Formula & Symmetry & Case & Theory & Remark & Result \\
\hline
P substituting for one Si atom in the top layer of the Co/Si-terminated CoSi$_{2}$(110) surface & - & - & BEEF-vdW on rescaled rev-vdW-DF2 geometries & the same calculation in rev-vdW-DF2 missed its lab check on pure metals & substitution energy (P taken from gaseous PH3 minus 3/2 H2, Si returned to solid Si) -0.57 eV; segregation energy (from the like site 3.8 Å deep, negative if this site is favored) -0.53 eV \\
SiO$_{2}$ on (11-20) 4H-SiC & - & model's 64 Si atoms bonded to four C in the 4H-SiC in a stack & PBEsol on HSE06 geometries & atoms' shifts narrowly missed their lab check; one small model of the interface; the frozen core made Si's shifts 12% too large in test molecules & mean initial-state Si 2p binding-energy shift (relative to the mean line inside the 4H-SiC) 0.00 eV; lowest initial-state Si 2p binding-energy shift (relative to the mean line inside the 4H-SiC) -0.14 eV; highest initial-state Si 2p binding-energy shift (relative to the mean line inside the 4H-SiC) 0.26 eV \\
TiN(001)/monoclinic HfO$_{2}$(010)/TiN(001) capacitor & - & O atom (bonded to 3 Hf at 2.04 to 2.16 Å; 3.1 Å from the defect's centre; 4.4 Å into the monoclinic HfO2(010) from the electrode's outer plane) at N on O's site (2.1 Å into the monoclinic HfO2(010) from the electrode's outer plane) in a stack & PBEsol ΔSCF on r²SCAN geometries & atoms' shifts narrowly missed their lab check; one small model of the interface; the stack has a lower, rebuilt form; includes a wider rearrangement of the stack; atoms move off their sites & core-level O 1s binding-energy shift (relative to the same atom without the defect) 0.97 eV; initial-state part of the O 1s shift (relative to the same atom without the defect) 0.84 eV; final-state (screening) part of the O 1s shift (relative to the same atom without the defect) 0.13 eV \\
the hcp Ru(0001) / 3.5 Si atoms per nm² / hcp Ru(0001) junction & - & listed from the bottom up, close-packed rows parallel & r²SCAN + Landauer transport & this method missed its lab check on sharp joins of pure metals; an idealized interface & specific resistance 0.453 fΩ m²; mean electron reflection probability 43.5 %; Landauer conductance per area 0.9597 ×10¹⁵ S/m² \\
Al$_{8}$Mo$_{3}$ intermetallic & #12 & - & r²SCAN with spin–orbit coupling & not checked against measurements; it has a gap in HSE06, so may be no metal & ballistic conductance per area (across the (001) plane) 0.0175 ×10¹⁵ S/m²; ballistic conductance per area (across the (100) plane) 0.0191 ×10¹⁵ S/m²; ballistic conductance per area (across the (010) plane) 0.0131 ×10¹⁵ S/m²; ballistic conductance per area (across the (110) plane) 0.0139 ×10¹⁵ S/m²; ballistic conductance per area (across the (101) plane) 0.0189 ×10¹⁵ S/m²; ballistic conductance per area (across the (011) plane) 0.0138 ×10¹⁵ S/m² \\
Ta(110) under 3% of biaxial compression & - & - & r²SCAN+rVV10 & - & work function 5.13 eV \\
free pair of neutral magnesium and iron atoms & - & lowest-lying state found, measured from the free-atom dissociation limit & scalar-relativistic MP2 & not checked against measurements & interaction energy (1 Å apart) 55.50 eV; interaction energy (1.1 Å apart) 35.12 eV; interaction energy (1.3 Å apart) 14.67 eV; interaction energy (1.4 Å apart) 10.76 eV; interaction energy (1.5 Å apart) 7.346 eV; interaction energy (1.6 Å apart) 5.013 eV \\
amorphous In-Ga-Zn-O (In:Ga:Zn = 2:1:1) & - & O atom (bonded to 3 In; 2.78 Å from the defect) at an O vacancy (charge 0; the missing O was bonded to 3 In and 1 Zn; nearest metals Zn at 1.7 Å, In at 2.1 Å, In at 2.1 Å, In at 2.6 Å and In at 3.5 Å) & r²SCAN & not checked against measurements; a learned potential made the glass; with the core hole its sign may differ & initial-state O 1s binding-energy shift (relative to its element's mean in the defect-free film) -0.50 eV; initial-state O 1s binding-energy shift (relative to the same atom without the defect) 0.08 eV \\
Ta(NMe2)5 adsorbed on amorphous InGaZnO4 with 6.9 OH per nm² & - & coverage 0.86 per nm², reacted: TaC10H31N5 (with H from the surface, on Ga and O) & HSE06-D3//r²SCAN+rVV10 & not checked against measurements; one small patch, and a learned potential made the glass; the surface is metastable, as it has a lower form; other products may be lower & reactive adsorption energy from the gas (negative if exothermic) -1.80 eV \\
a-SiBCN containing 8 at.% H (Si$_{28}$B$_{24}$N$_{54}$C$_{8}$H$_{10}$ cell) & - & reaction Si-N + NH3 → Si-NH2 + H-N of one molecule with one Si-N bond, at one 1.84 Å bond picked for a low transition state and for a low product, with the attacked Si bonded to 4 N, and the leaving N to 3 Si at angles of 108° and 129° to the bond, in the product & r²SCAN+rVV10 & the glass is a bond-switching model & distance from the attacked Si to the leaving N 3.23 Å; distance from the attacked Si to the molecule's N 1.72 Å; distance from the molecule's N to the transferred H 1.93 Å; distance from the leaving N to the transferred H 1.02 Å \\
metathesis reaction Co(CH$_{2}$CHCH$_{2}$)(CO)$_{3}$ + SiH$_{2}$Cl$_{2}$ → CoCl(CO)$_{3}$ + SiH$_{2}$ClCH$_{2}$CHCH$_{2}$ in the gas phase & - & - & PW6B95-D3(BJ)//ωB97X-D3(BJ) & not checked against measurements & activation enthalpy at 298 K (from separated reactants, triplet path) 103.1 kJ/mol \\
free pair of neutral gallium and bismuth atoms & - & lowest-lying state found, measured from the free-atom dissociation limit & scalar-relativistic CCSD(T) & not checked against measurements; lacks spin-orbit coupling, which matters here & interaction energy (1.1 Å apart) 134.3 eV; interaction energy (1.2 Å apart) 84.73 eV; interaction energy (1.3 Å apart) 54.06 eV; interaction energy (1.4 Å apart) 34.67 eV; interaction energy (1.5 Å apart) 22.17 eV; interaction energy (1.6 Å apart) 14.00 eV \\